| Compound | Symmetry | Case | Theory | Bader charge of B (one atom 0.0 Å from the defect's centre) [e] | Bader charge of B (mean over 3 atoms 1.6 Å from the defect's centre) [e] | Bader charge of B (one atom 1.9 Å from the defect's centre) [e] | Bader charge of N (mean over 6 atoms 2.7 Å from the defect's centre) [e] | Bader charge of N (mean over 3 atoms 2.8 Å from the defect's centre) [e] | Bader charge of B (mean over 2 atoms 3.0 Å from the defect's centre) [e] |
|---|---|---|---|---|---|---|---|---|---|
| h-BN | P6<sub>3</sub>/mmc | point defect B<sub>N</sub>, at the measured lattice, charge -2 | DFT (r2SCAN) | 0.78 | 0.95 | 1.76 | -2.23 | -2.20 | 2.21 |